Computed values

A 2D slab of ordered HfTe0.75Se1.25 was studied in PBE (remark: doubtful: the cell and its end members may not have kept one structure), where its ΔE_mix vs. isostructural 2D HfSe2 and 2D HfTe2 equals 6.735 meV atom⁻¹. A 2D slab of HfTeSe was studied in HSE06 (remark: doubtful: it includes the strain energy of another functional's geometry), where its ΔE_mix vs. isostructural 2D HfSe2 and 2D HfTe2 equals 9.382 meV atom⁻¹.